Calculated properties

We ran r2SCAN+rVV10 on Br3 Nb1 O1 [#113] and found that its hydrostatic pressure coefficient of the energy gap is -23.6 meV/GPa, its calculated hydrostatic deformation potential of the gap (dE_g/dlnV) is 0.37 eV, its calculated derivative of the smallest direct gap with respect to ln V is 0.37 eV and its bulk modulus (K) is 15.8 GPa.

We ran r2SCAN on H6 Na1 Rh1 Sr1 [#216] and found that its hydrostatic pressure coefficient of the energy gap is 11.0 meV/GPa, its calculated hydrostatic deformation potential of the gap (dE_g/dlnV) is -0.44 eV, its calculated derivative of the smallest direct gap with respect to ln V is -0.48 eV and its bulk modulus (K) is 39.8 GPa.

We ran r2SCAN+rVV10 on H4 I1 P1 [#129] and found that its hydrostatic pressure coefficient of the energy gap is 52.1 meV/GPa, its calculated hydrostatic deformation potential of the gap (dE_g/dlnV) is -0.88 eV, its calculated derivative of the smallest direct gap with respect to ln V is -1.33 eV and its bulk modulus (K) is 16.9 GPa.

We ran r2SCAN+rVV10 on Ba4 Sr1 Te5 [#166] and found that its hydrostatic pressure coefficient of the energy gap is -61.3 meV/GPa, its calculated hydrostatic deformation potential of the gap (dE_g/dlnV) is 2.03 eV, its calculated derivative of the smallest direct gap with respect to ln V is 1.99 eV and its bulk modulus (K) is 33.1 GPa.